DFT results

According to r²SCAN, from the optical spectrum, Ti₃TaO₈ [P4̄m2, no. 115] has a plasma energy of the free electrons of 1.98 eV.
At the r²SCAN, from the optical spectrum level, ordered Mg₀.₅Zn₀.₅Sc₃Ti₄N₈ [P222, no. 16] shows a plasma energy of the free electrons of 4.20 eV.
At the r²SCAN+rVV10, from the optical spectrum level, SnBi₃Sb₆ [R3m, no. 160] (wavelength: 633, thickness: 10) shows a plasma energy of the free electrons of 3.14 eV.
At the r²SCAN, from the optical spectrum level, YSiS [P4/nmm, no. 129] shows a plasma energy of the free electrons of 5.21 eV.